Calculated properties

crystal; space group; case; method; remark; result
a shorted capacitor of tetragonal (P42/nmc) Hf0.5Zr0.5O2 (100) between Ni(001) electrodes; -; 8 cation planes thick, ordered alloy, clamped to the polar phase's lattice, pseudocubic indices, fourfold axis in the plane along the polar phase's long axis, fcc Ni strained to fit the film, abrupt single-domain model, at the narrower of its two interfaces; r2SCAN+rVV10; not checked against measurements; "distance from the film's outermost cations to the electrode's first plane 2.58 Å; buckling of the electrode's first plane 0.26 Å; Bader charge of the nearer half of the electrode 0.97 e/nm²; mean magnetic moment in the electrode's first plane 0.73 μB; mean Bader charge of the film's outermost O -1.25 e; greatest height of the film's O beyond its outermost cations 1.08 Å"
TaSi₂; No. 180; isolated 1.61 nm thick (101̄0) slab, [0001] transport at 300 K, 23-atomic-layer slab with two Si-terminated surfaces, each cleaved 0.66 Å above the underlying Si layer; RPBE on rescaled r2SCAN geometries; not checked against measurements; "ballistic conductance per width 5.79 G₀/nm; ballistic conductance per cross-sectional area 0.276 ×10¹⁵ S/m²; ratio to the bulk's ballistic conductance per area 0.828; ratio to the bulk's conductivity (at the same constant relaxation time) 0.295"
hexagonal GaN; -; Mn_Ga-Sc_Ga pair, charge 0, spin 2, about Cs symmetry, nucleus: Sc with 4 N at 2.05 to 2.09 Å, part of the defect, 3.17 Å from the atom with the most spin; HSE06; not checked against measurements; "quadrupole coupling eQVzz/h of ⁴⁵Sc -6.09 MHz; field-gradient asymmetry η 0.42"
gas-phase reaction Hf(CH3O)(MeCp)2(CH3) + cyclo[OSiH2OSiH2] → Hf(OSiH2OSiH2(cyclo[C(CH3)CHCHCHCH]))(CH3O)(MeCp)(CH3); -; "second reactant: a molecular model of a siloxane ring of two Si; surface modeled: silica"; ωB97X-D3(BJ); -; "activation entropy at 298 K and 1 bar (from separated reactants, singlet path) -176.7 J/(mol K); zero-point contribution to the activation enthalpy (from separated reactants, singlet path) 0.7 kJ/mol"
fluorinated monoclinic HfO₂(1̄11) with 18.3 × 10¹⁴ F atoms/cm²; -; one impact of a neutral 25 eV Ar atom, incident at 30° from the normal, on a line that passes 1.02 Å from F 1.2 Å above the top and 1.97 Å from F 1.0 Å above the top, slab at 0 K, at the moment of the greatest force on the projectile; r2SCAN+rVV10 on r2SCAN geometries; "not checked against measurements; one trajectory, not a mean"; potential energy (relative to the slab at rest and the projectile far away) 6.65 eV
otherwise H-passivated Si(110) surface; -; reaction SiCl4(g) → SiCl3* + Cl* (dissociative adsorption) at two top atoms that face each other across a trough (bare Si and bare Si), 1.25 nm² slab cell; transition-state theory on RPBE//r2SCAN+rVV10; r2SCAN+rVV10 missed its lab check on barriers; "log10 of the rate of crossing the barrier in s⁻¹ (from the gas at 1 Torr, per free site, 400 °C) -5.7; log10 of the rate of crossing the barrier in s⁻¹ (from the gas at 1 Torr, per free site, 600 °C) -3.9; log10 of the rate of crossing the barrier in s⁻¹ (from the gas at 1 Torr, per free site, 800 °C) -2.7; log10 of the rate of crossing the barrier in s⁻¹ (from the gas at 1 Torr, per free site, 1000 °C) -1.9"
AlRh; No. 221; migration of the phosphorus interstitial, at 1 bar P2, assuming a dilute solution and no compound formation; r2SCAN + harmonic transition-state theory; "not checked against measurements; the small cell strains the interstitial, raising its energy; the small cell strains the saddle, raising its energy"; "log10 of the permeability in atoms/(m s) (100 °C) -57.0; log10 of the permeability in atoms/(m s) (400 °C) -23.7; log10 of the permeability in atoms/(m s) (800 °C) -8.2"
Si₂CN₄; No. 41; Gd_C; G₀W₀@r2SCAN + r2SCAN relaxation energies; "the host's gap may be too narrow; not converged with the cell's size; not checked against measurements; 4f levels left out"; transition level above valence band (0/-1) 3.20 eV
3C-GaP; -; Rh_Ga, ground-state structure at each charge state q; HSE06; not checked against measurements; "lowest principal value of the elastic dipole (positive if it expands the crystal) (charge +1, Fermi level at the valence band top) -4.5 eV; middle principal value of the elastic dipole (positive if it expands the crystal) (charge +1, Fermi level at the valence band top) -4.0 eV; highest principal value of the elastic dipole (positive if it expands the crystal) (charge +1, Fermi level at the valence band top) 2.5 eV"
(101) surface of α-cristobalite SiO₂ with 4.9 Q³ silanols/nm²; -; band of the antisymmetric deformation of CH3 bonded to C (4 modes per cell) at the reacting site after the step O-H* + Hf(MeCp)2Me(OMe) → O-Hf(MeCp)2Me* + MeOH, lateral cell size 1.6 nm²; PBEsol; "not checked against measurements; the product may have lower forms"; infrared intensity (per cell, field normal to the surface) 14 km/mol
the reaction CH3OH* → CH3* + OH* on Al-terminated D023-ZrAl3(110); -; -; rev-vdW-DF2; not checked against measurements; reaction energy (each species adsorbed separately) -1.79 eV
thermal (plasma-free) ALD of Rh on Rh(111), RhF₆ + Zn(C₂H₅)₂ chemistry; -; doses: 10 Pa for 2 s then 100 Pa for 10 s, with 5 s purges; a mean-field microkinetic model on optB88-vdW//rev-vdW-DF2 (worse than guessing on published processes); "this model missed its lab check; no growth of Rh, with solid C favoured; that may be false, as this functional puts deposition too far uphill"; net Rh growth per cycle (400 °C) 0.00 atoms/nm²